Simulation summary

r2SCAN run on CuSbAsO6 (C2/c, No. 15) (remark: without LO-TO splitting) finished: highest zone-center phonon = 719 cm⁻¹
r2SCAN run on SrTa2O6 (C2/m) (remark: without LO-TO splitting) finished: highest zone-center phonon = 859 cm⁻¹
r2SCAN run on MgSi2B12 (Pnma, No. 62) (remark: without LO-TO splitting) finished: highest zone-center phonon = 1004 cm⁻¹
r²SCAN+rVV10 run on Ba2CaIn2P4 (C2/m, No. 12) (remark: without LO-TO splitting) finished: highest zone-center phonon = 328 cm⁻¹
r²SCAN+rVV10 run on Ag2ReCl6 (silver hexachlororhenate(IV)) (R-3, No. 148) (remark: without LO-TO splitting) finished: highest zone-center phonon = 350 cm⁻¹
r2SCAN run on SrMg5P4 (P-3m1, No. 164) (remark: without LO-TO splitting) finished: highest zone-center phonon = 360 cm⁻¹
r²SCAN+rVV10 run on BaSrS2 (P4/nmm, No. 129) (remark: without LO-TO splitting) finished: highest zone-center phonon = 249 cm⁻¹
r²SCAN+rVV10 run on PdSiS3 (C2/m) (remark: without LO-TO splitting) finished: highest zone-center phonon = 570 cm⁻¹